DFT results

Ta₃PtSi₄ (Pm, No. 6), +1% biaxial strain in the (001) plane
functional: DFT (PBEsol)
unit-cell edge length a: 5.089 Å
unit cell dimension b: 3.917 Å
lattice parameter c: 6.163 Å
mass density: 11.65 g/cc
average nearest-neighbor distance ⟨dNN⟩: 2.483 Å
minimum first-shell distance around Pt: 2.393 Å

CoNi₂Cu (P2/m, No. 10)
functional: r2SCAN meta-GGA
electronic density of states near the Fermi level (within about 0.2 eV): 0.895 states/eV per atom
mean carrier speed at the Fermi energy: 3.174 10⁵ m/s
spin polarization near the Fermi level: -67.31 %
highest spin magnetic moment among all atomic sites: 1.911 Bohr magnetons

ScPb₂BiO₆ (Amm2, No. 38), on the lattice of ScPb2TaO6
functional: vdW-DF
calculated band gap: 0.00 eV

CdMgZn₂Se₄ (P4̄2m, No. 111)
functional: SCAN
hole effective mass mh* harmonically averaged over directions: 0.330 mₑ

Ruddlesden–Popper Ca₃Mn₂O₇ (Cmc2₁, No. 36)
functional: DFT (PBEsol)
magnetization M: 0.50 Bohr magnetons per atom

ordered Al₀.₈Ga₀.₂N (R3m, No. 160), -1.6% biaxial strain in the (0001) plane
functional: DFT (PBEsol)
me*: 0.38 mₑ

SrZrCo₄As₄ (C2/m, No. 12), spins ferromagnetic
functional: DFT (PBEsol)
E_form: -0.58 eV atom⁻¹

MnFeNi₆ (P4/mmm, No. 123)
functional: optB86b-vdW
remark: doubtful: it includes the strain energy of another functional's geometry
E_form: -0.09 eV atom⁻¹